| formula | symmetry | system | lab value | functional | remark | result |
|---|---|---|---|---|---|---|
| tetragonal Hf$_2$Nb$_2$NiPd | P4mm | - | - | HSE06 | doubtful: it includes the strain energy of another functional's geometry | energy of mixing from HfNbPd and HfNbNi in the P4/nmm structure 7.829 meV/atom |
| orthorhombic MgLiTe$_2$ | Amm2 | - | - | PBEsol | - | formation energy -0.63 eV per atom |
| monoclinic Ge$_3$SnC$_4$ | Pm | - | - | HSE06 | - | lowest optical phonon at the zone centre (negative if imaginary) 64.86 cm⁻¹ |
| CaCuIn5 | P4/mmm | - | - | r²SCAN | - | resistivity from phonons at 300 K (in the basal plane) 14.94 μΩ cm; resistivity from phonons at 300 K (along c) 19.18 μΩ cm; electron-phonon coupling constant λ 0.618; electrons' mean free path at 300 K 7.816 nm |
| tetragonal IrCuAl$_6$ | P4/mmm | - | - | r²SCAN | - | volume 14.3 Å³ per atom |
| Zn3STe2 | P3m1 | - | - | Stillinger-Weber (force field) | without LO-TO splitting | highest zone-center phonon frequency 409 cm⁻¹ |
| triclinic CdGaAlSTe$_3$ | P1 | - | - | TM | doubtful | mean electron effective mass 0.37 electron masses |
| monoclinic diarsenic triselenide | P2$_1$/c | +2.25% (010) biaxial strain, out-of-plane dimension fixed | unstrained As2Se3 (P21/c): band gap 2.1 eV (crystalline) | TASK | - | calculated band gap 2.11 eV |